Calculated properties

Calculations on CaHfO2F2 [R3m] with PBEsol yield an electron band mass of 1.61 m_e. With r2SCAN, we obtain for ErCoAuB2 (erbium cobalt gold boride) [I-4m2] a calculated energy gap of 0.00 eV.